First-principles data

According to vdW-DF3-opt1, potassium palladium fluoride (KPdF₆) [#166] (under uniaxial strain of -3.6% in the [11̄00] direction, other dimensions fixed) has a calculated Eg of 0.00 eV.